First-principles data

intermetallic V3Ag2 (No. 139), (110) surface, film thickness 4.2 Å by DFT-r2SCAN -> mean distance to the nearest neighbour 2.448 Å, distance between the film's outermost nuclei 2.251 Å, shortest distance between two atoms 2.281 Å
scandium zirconium germanide (ScZrGe) (No. 129), (001) surface, film thickness 22.5 Å by HISS -> theoretical band gap 0.0 eV
CoIn2O4 (cobalt indate) (No. 227), neutral In monovacancy (VIn), 28-atom supercell, referenced to the pure elements by DFT-r2SCAN -> defect formation energy 4.7 eV
Rh7Ni (Fm-3m), Cu substituting for Ni, 1 in 4 by DFT-PBEsol -> density of states within about 0.4 eV of the Fermi level 1.406 states/eV per atom, spin polarisation near the Fermi level -2.98 %, net spin moment of the cell 7.02 μB, largest spin moment on one atom 0.840 μB
hafnium platinum silicide (HfPtSi) (No. 62), Sb at the Si position (SbSi), 1 out of 8 by DFT-HSE06 (remark: doubtful: it includes the strain energy of another functional's geometry) -> substitution energy 1.8 eV
lanthanum indium oxide (LaInO) (No. 129), (100) surface, film thickness 8.1 Å by HISS+SOC (remark: doubtful) -> density of states within about 0.2 eV of the Fermi level 0.432 states/eV per atom
intermetallic Pd6CdGa (No. 187) by PET-MAD-S 1.6 (machine-learned potential) -> energy of formation -0.4 eV per atom
Ge5 Pb1 Rh8 Si2 (No. 1), near configuration by DFT-HSE06 (remark: doubtful: it includes the strain energy of another functional's geometry) -> interaction energy of the pair (negative for attraction) -0.145 eV
zirconium palladium antimonide (ZrPdSb) (No. 62), (001) surface, film thickness 11.9 Å by HISS -> density of states within about 0.2 eV of the Fermi level 0.509 states/eV per atom
magnesium lanthanum palladium germanide (MgLaPd2Ge2), (10-10) surface slab, ~8 Å thick, indexed on the ordered crystal's axes, outermost Pd replaced by Ag by DFT-PBEsol (remark: doubtful) -> density of states within about 0.2 eV of the Fermi level 0.647 states/eV per atom
Ti6Al3C2N (P6322) by r2SCAN+rVV10 (remark: doubtful: it includes the strain energy of another functional's geometry) -> energy of formation -1.0 eV per atom
Al8 C3 N4 (No. 166), B at the C position (BC) (6-fold site), 1 out of 9 by DFT-r2SCAN -> lattice constant a 3.228 Å, lattice constant c 55.15 Å, mean distance from the doped site to its 6 nearest neighbours 2.105 Å, change in volume per atom 0.515 %